Computed values

- silver copper selenide (Ag₃CuSe₂) (space group No. 155): r2SCAN ρ_calc 7.110 g/cc, mean nearest-neighbour distance 2.511 Å, cell length a 7.271 Å, cell parameter along the c axis 8.343 Å, average distance from the Cu site to its 2 nearest neighbors 2.301 Å [observed: Ag1.5Cu0.5Se (alloy, fcc, Fm-3m): density = 7.95 g/cm³ (523 K, X-ray diffraction)]
- HfSnS₃Se (space group No. 8): r²SCAN+D3(BJ) ρ_calc 5.519 g/cc, mean nearest-neighbour distance 2.557 Å, cell length a 13.63 Å, unit-cell parameter b 3.667 Å, cell parameter along the c axis 6.410 Å, interaxial angle β in the conventional cell 117.5 deg